{"compound": "orthorhombic ZrMoSi", "space_group": "Fmmm", "method": "PBEsol", "volume [Å³/atom]": 16.8}
{"compound": "SrPt2CuSi2", "system": "(10-10) film, about 11 Å thick (on the ordered crystal's own axes), with Co for the outermost Pt", "method": "HSE12", "remark": "doubtful", "work function [eV]": 4.31}
{"compound": "orthorhombic Sn3CSi12", "space_group": "Fmm2", "method": "r2SCAN", "density [g/cm³]": 3.526, "mean distance to the nearest neighbour [Å]": 2.276, "lattice constant a [Å]": 7.785, "lattice constant b [Å]": 7.793, "lattice constant c [Å]": 21.90, "mean distance from C to its 4 nearest neighbours [Å]": 1.976}
{"compound": "orthorhombic SrAg2GaSn", "space_group": "Imm2", "method": "MVS", "density of states within about 0.4 eV of the Fermi level [states/eV per atom]": 0.393}
{"compound": "cubic RhNiAuIn", "space_group": "F-43m", "system": "neutral Au on the Ni site, periodic cell with 32 atoms", "method": "PBEsol", "density of states within about 0.4 eV of the Fermi level [states/eV per atom]": 0.566}
{"compound": "rhombohedral CaPtAl2", "space_group": "R3m", "method": "r2SCAN+SOC", "density of states within about 0.2 eV of the Fermi level [states/eV per atom]": 0.386, "mean Fermi velocity [10⁵ m/s]": 7.034}
{"compound": "(11-20) rhombohedral Cs3GaF6 surface", "space_group": "R-3", "system": "10.1 Å thick film", "method": "HSE06", "remark": "doubtful: the cells may differ in a second way, such as a distortion that only some of them made, so their differences needn't come from the stated change", "surface energy [J/m2]": 0.26}
{"compound": "ZrW2O8", "system": "As substituting for O (1-fold site) in a sheet, 1 in 24", "method": "HSE06", "remark": "doubtful", "electron affinity [eV]": 5.77}